Calculated properties

| Crystal | Symmetry | Functional | Mean atoms-in-molecules (AIM) charge on Ta [e] | Mean atoms-in-molecules (AIM) charge on V [e] | Mean atoms-in-molecules (AIM) charge on C [e] |
|---|---|---|---|---|---|
| TaV<sub>5</sub>C<sub>6</sub> | #12 | r²SCAN | 2.07 | 1.61 | -1.68 |